Computed values

A ruthenium substitutional on germanium in tetragonal GeO₂ (charge +1, spin 3/2, about D2h symmetry, nucleus: Ge with 6 O at 1.85 to 1.91 Å, 2.93 Å from the atom with the most spin, mean of 2 alike) was studied in DD-PBE0 on HSE06 geometries, where its quadrupole coupling eQVzz/h of ⁷³Ge equals 13.7 MHz and its net spin on the atom (in its Voronoi cell) equals 0.011 electrons.